MgSc3Pt2 (P4/mmm, no. 123) was studied in PET-MAD-S 1.6 (machine-learned potential) (remark: without LO-TO splitting), where its top zone-centre optical mode equals 286 1/cm.
Within DFT (r2SCAN), RbO2Cl (Cmcm, no. 63) (biaxially strained by +0.5% in the (001) plane) is found to have a d_max from O to its first coordination shell of 1.573 angstrom and a lattice strain perpendicular to the (001) planes of -0.418 %.
Pd3In (Pm-3m) (-0.75% biaxial strain in the (111) plane) was studied in hybrid DFT (HSE06), where its frequency of the lowest Γ-point optical mode (negative values denote imaginary frequencies) equals 118.5 1/cm.
Ti4BN3 (Pm-3m, no. 221) was studied in DFT (PBEsol), where its formation energy from the elements equals -1.6 eV atom⁻¹.